First-principles data

With transition-state theory on r2SCAN+rVV10 (no better than guessing on published processes), we obtain for the initial uptake of bis(cyclopentadienyl)dimethylhafnium after the inhibitor 3-hexyne (100 Pa; a full layer wherever it stays) on bare W(110) surface relative to amorphous SiO₂ with 4.1 OH nm⁻² (precursor pressure at the surface 10 Pa) (remark: this method missed its lab check on sticking probabilities; first steps on ideal surfaces, not a film's selectivity; one patch of a glass that a learned potential made; the slab has a lower form; this approach missed its lab check on selectivity; uptake on W(110) may be too low) a log10 of the uptake rate ratio of W(110) to SiO₂ at 150 °C of -36.6, a log10 of the uptake rate ratio of W(110) to SiO₂ at 250 °C of -31.1 and a log10 of the uptake rate ratio of W(110) to SiO₂ at 350 °C of -27.4.